{"compound": "Ag5CuSn2", "space_group": "Immm", "system": "+2.4% biaxial strain in the (010) plane", "method": "GGA-PBE", "mean atomic volume [Å³/atom]": 20.5}